Calculated properties

With transition-state theory on rev-vdW-DF2//r²SCAN+rVV10, we obtain for the reaction O-H* + Ru(EtCp)(NC4H4) → O-Ru(NC4H4)* + EtCpH (Ru(EtCp)(NC4H4) = (ethylcyclopentadienyl)(pyrrolyl)ruthenium) on hydroxylated monoclinic ZrO2(-111), with 4.5 bridging OH per nm² (1.33 nm² cell, gas at 10 Pa) (remark: this method missed its lab check on sticking probabilities; a higher saddle may lie on the way) a lg(k/s⁻¹) for the reaction starting from the adsorbed state, 250 °C of -3.9.